{"compound": "Pb2CdS3", "space_group": "Imm2, no. 44", "system": "(100) slab, 8.4 Å thick film", "method": "HISS", "calculated bandgap energy [eV]": 2.19}
{"compound": "Ti3Mo2", "space_group": "R-3m, no. 166", "system": "(0001) slab, 18.3 Å thick film", "method": "HSE06", "calculated bandgap energy [eV]": 0.00}
{"compound": "V2PtSi2", "space_group": "P4/mbm, no. 127", "system": "(100) slab, 12.4 Å thick film", "method": "HSE06", "calculated bandgap energy [eV]": 0.00}
{"compound": "Pd3In", "space_group": "Pm-3m", "method": "MS2", "calculated bandgap energy [eV]": 0.00}
{"compound": "ZrPo", "space_group": "P63/mmc, no. 194", "system": "(10-10) slab, 6.5 Å thick film", "method": "PBEsol", "calculated bandgap energy [eV]": 0.00}
{"compound": "BaAgSbSe3", "space_group": "P21/m, no. 11", "system": "(001) slab, 9.0 Å thick film", "method": "HISS+SOC", "calculated bandgap energy [eV]": 2.11}
{"compound": "InAlSe3", "space_group": "Cmc21, no. 36", "method": "MN12-SX", "calculated bandgap energy [eV]": 1.62}
{"compound": "ZrPtSe2Te2", "space_group": "Cm, no. 8", "system": "isolated sheet, layer count 1", "method": "r2SCAN+D3(BJ)", "calculated bandgap energy [eV]": 0.37}
{"compound": "ZrCu3", "space_group": "P63/mmc, no. 194", "system": "(0001) slab, 8.4 Å thick film", "method": "WC", "calculated bandgap energy [eV]": 0.00}
{"compound": "Y6C2NTe3", "space_group": "C2/m, no. 12", "system": "(010) slab, 16.9 Å thick film", "method": "r²SCAN", "calculated bandgap energy [eV]": 0.00}
{"compound": "SrCaPtAu", "space_group": "F-43m, no. 216", "system": "(110) slab, 7.6 Å thick film", "method": "HSE06", "calculated bandgap energy [eV]": 0.00}
{"compound": "BiAs5Sb2Se4Te8", "space_group": "Pm, no. 6", "method": "B1WC", "calculated bandgap energy [eV]": 0.60}
{"compound": "HgGeSe", "space_group": "Pmn21", "system": "(110) surface, 13.3 Å film", "method": "HSE12", "calculated bandgap energy [eV]": 0.53}
{"compound": "Cu2ZnSiTe2Se2", "space_group": "P1", "method": "HSE06", "calculated bandgap energy [eV]": 1.25}
{"compound": "SnPtSe4", "space_group": "C2/m, no. 12", "system": "isolated sheet, layer count 1", "method": "HSE06", "calculated bandgap energy [eV]": 1.58}
{"compound": "Y5Bi4Te", "space_group": "I4/m, no. 87", "method": "HSE06", "calculated bandgap energy [eV]": 0.00}
{"compound": "CsZnAs", "space_group": "C2/m, no. 12", "system": "(010) slab, 4.2 Å thick film", "method": "PBEsol", "calculated bandgap energy [eV]": 0.26}
{"compound": "Sn2Pb3HgSe6", "space_group": "C2/m, no. 12", "method": "BEEF-vdW", "calculated bandgap energy [eV]": 0.00}
{"compound": "4Hb-TaS2", "space_group": "P63/mmc", "system": "sheet, 1 layer", "method": "HISS+SOC", "calculated bandgap energy [eV]": 0.00}
{"compound": "TiRh2Fe", "space_group": "C2/m", "method": "PBEsol", "calculated bandgap energy [eV]": 0.00}
{"compound": "Sc5Au4In", "space_group": "P4/mmm", "system": "(101) surface, 9.9 Å film", "method": "LDA", "calculated bandgap energy [eV]": 0.00}
{"compound": "AuInTe2", "space_group": "I-42m, no. 121", "system": "(001) slab, 20.7 Å thick film", "method": "HSE06", "calculated bandgap energy [eV]": 1.97}
{"compound": "Pd2Au3Sn2", "space_group": "C2/m, no. 12", "system": "(110) slab, 9.8 Å thick film", "method": "HSE06", "calculated bandgap energy [eV]": 0.00}
{"compound": "InI2", "space_group": "Pnna, no. 52", "system": "(001) slab, 5.5 Å thick film", "method": "PBEsol", "calculated bandgap energy [eV]": 2.01}